triclinic Ag₂Ga₂STe₃ (P1), P1 order with 67% unlike pairs | DFT-LDA (remark: doubtful: it includes the strain energy of another functional's geometry) | ΔE vs. C2 order: -0.068 meV/atom
trigonal Hg₂ZnS₃ (P3̄m1) | PET-OMAD-S (machine-learned potential) (remark: without LO-TO splitting) | top zone-centre optical mode: 253 cm^-1
hexagonal SrAg₄Zn (P6̄m2) | HSE06 hybrid DFT | elastic tensor component C44: 22.78 GPa | polycrystalline Poisson's ratio ν (Hill average): 0.311 | longitudinal acoustic velocity (polycrystalline average): 3.534 km s⁻¹ | polycrystalline transverse sound velocity: 1.851 km s⁻¹ | Debye temperature from elastic constants: 220.6 K
trigonal Ga₃BN₂P₂ (P3m1), on the lattice of Al3BN2P2 | vdW-DF2 | DOS near EF (about ±0.2 eV): 0.053 states/eV per atom
triclinic C₃₂H₃₀O₈S₂ (P1̄), at 2 GPa | HISS (remark: doubtful: the k-points may have missed a band edge, or a crossing of bands) | me*: 3.65 m₀
Sr3Mg2Ag2Bi4 (P-3m1), +1.2% biaxial strain in the (0001) plane | r2SCAN meta-GGA | cell length a: 4.928 Å | c-axis length: 16.57 Å | ρ_calc: 6.495 g/cc | average nearest-neighbor distance: 3.065 Å | shortest Bi–X distance (X in the first shell): 2.846 Å | maximum distance from Bi to its first-shell neighbors: 2.994 Å
Hf2BiN (R3m) | r2SCAN meta-GGA | heat of formation: -0.90 eV/atom
orthorhombic Sr₄GaSi₃ (Pmm2) | N12 | average volume per atom: 26.9 Å³/atom
triclinic C₁₈H₁₀Cl₂ (P1̄), at 4 GPa | r2SCAN+D3(BJ) (remark: doubtful: two programs disagree under rVV10) | me*: 4.16 m₀
A15 Ti₃Au | vdW-DF2 | DOS near EF (about ±0.2 eV): 1.168 states/eV per atom
cubic TaAu₃ (Pm3̄m) | r2SCAN meta-GGA | heat of formation: 0.32 eV/atom
tetragonal YRh₂GaPb (P4/nmm) | MACE-MPA-0 (machine-learned potential) (remark: without LO-TO splitting) | top zone-centre optical mode: 226 cm^-1
In5SnAsP2Te (P1) | MACE-MPA-0 (machine-learned potential) (remark: without LO-TO splitting) | top zone-centre optical mode: 296 cm^-1
rhombohedral CsBiS₂ (R3m) | r2SCAN meta-GGA (remark: without LO-TO splitting) | top zone-centre optical mode: 252 cm^-1
Ga5Al3As8 (Cm) | PET-OMat-S (machine-learned potential) | average volume per atom: 23.7 Å³/atom
C7H7NO3S (P-1), at 4 GPa | HSE06+D3(BJ) | theoretical band gap: 2.66 eV
trigonal InAl₃SbAs₃ (P3m1) | DFT (PBEsol) | wavenumber of the lowest-lying optical phonon at the Brillouin zone centre (negative if imaginary): 41.03 cm^-1
trigonal Pb₃Cl₄Br₂ (P3̄m1) | HSE06 hybrid DFT | theoretical band gap: 3.94 eV
orthorhombic NbRh (Pmma) | N12 | DOS near EF (about ±0.4 eV): 0.924 states/eV per atom
cubic Rb₂CoF₆ (Fm3̄m), -2.4% uniaxial strain along [001] | r2SCAN meta-GGA | largest single-site spin moment (m_max): 3.466 μ_B | strain energy per atom: 0.634 meV/atom | σ (uniaxial, tension positive): -0.497 GPa
rhombohedral Sn₆BiAs (R3m) | DFT-LDA (remark: doubtful: it includes the strain energy of another functional's geometry) | heat of formation: 0.02 eV/atom
orthorhombic Hf₄InAl (Cmmm) | r2SCAN meta-GGA | ρ_calc: 11.30 g/cc | average nearest-neighbor distance: 2.990 Å | cell length a: 4.829 Å | unit-cell parameter b: 10.79 Å | c-axis length: 4.826 Å | average nearest-neighbor distance at the 14-coordinate Al site: 3.202 Å
orthorhombic TaCr₂C (Cmmm) | r2SCAN meta-GGA | DOS near EF (about ±0.2 eV): 0.793 states/eV per atom | avg. Fermi velocity vF: 2.511 10⁵ m/s
tetragonal Ti₂ZnGa (P4/mmm), +3.6% biaxial strain in the (001) plane | PET-OMat-S (machine-learned potential) | average volume per atom: 16.0 Å³/atom